Computed values

DFT (r2SCAN) gives the Ba-Au-Zn compound Ba2AuZn3 in No. 69 a cell parameter a of 9.203 Å, a b-axis length of 9.226 Å and a c-axis lattice parameter of 15.89 Å.

DFT (r2SCAN) predicts that a cadmium substitutional on copper in rhombohedral perovskite LaCuO3 (with 25% cadmium) has a cell parameter a of 5.612 Å, a c-axis lattice parameter of 13.36 Å, a mean dopant-site bond length (CN = 6) of 2.143 Å and a relative change in volume per atom of 6.067 %.

DFT (r2SCAN) gives a molybdenum substitutional on tungsten in V-W compound V3W in No. 123 (1/8 substitution) a cell parameter a of 4.282 Å, a c-axis lattice parameter of 3.032 Å, a mean dopant-site bond length (CN = 8) of 2.613 Å and a relative change in volume per atom of -0.101 %.

DFT (r2SCAN) predicts that a carbon substitutional on nitrogen (site 4 of 6) in Hf3Ta2NbN6 (hafnium tantalum niobium nitride) in No. 156 (1/24 substitution) has a cell parameter a of 3.047 Å, a c-axis lattice parameter of 16.57 Å, a mean dopant-site bond length (CN = 6) of 2.229 Å and a relative change in volume per atom of 0.231 %.

DFT (r2SCAN) predicts that a lanthanum substitutional on strontium in SrTiVO5 (strontium titanium vanadium oxide) in No. 15 (1/4 substitution) has a cell parameter a of 6.714 Å, a b-axis length of 9.213 Å, a c-axis lattice parameter of 7.238 Å, a mean dopant-site bond length (CN = 7) of 2.506 Å and a relative change in volume per atom of 0.006 %.

DFT (r2SCAN) predicts that a lead substitutional on silver in Pt-Ag-Cu-Al compound PtAgCu5Al in No. 160 (1/4 substitution) has a cell parameter a of 4.183 Å, a c-axis lattice parameter of 21.11 Å, a mean dopant-site bond length (CN = 14) of 2.861 Å and a relative change in volume per atom of 2.175 %.

hybrid DFT (HSE06) predicts that Y2CrMnO6 in P21/c (remark: not the ground state) has a cell parameter a of 5.287 Å, a b-axis length of 5.658 Å, a c-axis lattice parameter of 9.021 Å, a crystallographic density D_x of 5.740 g/cm3, a nearest-neighbor distance averaged over all atoms of 2.004 Å and an interaxial angle β in the conventional cell of 125.3 degrees.

DFT (r2SCAN) predicts that YHfCoAs2 (yttrium hafnium cobalt arsenide) in No. 186 has a cell parameter a of 4.037 Å and a c-axis lattice parameter of 13.25 Å.

DFT (r2SCAN) predicts that a tantalum substitutional on niobium (8-fold site) in Nb6Si5 (niobium silicide) in No. 15 (1/24 substitution) has a cell parameter a of 9.473 Å, a b-axis length of 16.78 Å, a c-axis lattice parameter of 5.199 Å, a mean dopant-site bond length (CN = 8) of 2.632 Å and a relative change in volume per atom of -0.037 %.

DFT (r2SCAN) predicts that a copper substitutional on calcium in α-CaF2 (1/16 substitution) has a cell parameter a of 5.412 Å, a mean dopant-site bond length (CN = 8) of 2.245 Å and a relative change in volume per atom of -1.493 %.

DFT (PBEsol) predicts that B2PAs in Cm (under +1.2% of biaxial strain in the (10-10) plane ({211} on the underlying cubic axes)) has a cell parameter a of 5.674 Å, a b-axis length of 3.327 Å and a c-axis lattice parameter of 5.751 Å.

DFT (r2SCAN) gives the Nb-V-Rh compound Nb2VRh in No. 131 a cell parameter a of 5.049 Å and a c-axis lattice parameter of 4.997 Å.

DFT (r2SCAN) predicts that Ca3Zn2Ga9 in C2/m has a cell parameter a of 13.39 Å, a b-axis length of 9.782 Å and a c-axis lattice parameter of 4.294 Å.

DFT (PBEsol) predicts that a tantalum substitutional on uranium in USiS in No. 129 (1/8 substitution) has a cell parameter a of 3.670 Å, a c-axis lattice parameter of 7.884 Å, a mean dopant-site bond length (CN = 9) of 2.688 Å and a relative change in volume per atom of -1.586 %.

DFT (r2SCAN) gives Ag substituting for Pd in ScPdAuCu in I-4m2 (1 in 8) a cell parameter a of 3.969 Å, a c-axis lattice parameter of 8.041 Å, a mean dopant-site bond length (CN = 12) of 2.840 Å and a relative change in volume per atom of 0.628 %.

DFT (r2SCAN) gives a silicon substitutional on titanium in Sn2TiO4 (tin titanium oxide) in No. 135 (1/4 substitution) a cell parameter a of 8.463 Å, a c-axis lattice parameter of 5.840 Å, a mean dopant-site bond length (CN = 6) of 1.824 Å and a relative change in volume per atom of -3.026 %.